Calculated properties

| formula | symmetry | functional | remark | highest Γ-point phonon frequency [1/cm] |
|---|---|---|---|---|
| ordered In0.8Al0.2As0.4Sb0.6 | R3m, No. 160 | PET-OMAD-S (machine-learned potential) | without LO-TO splitting | 311 |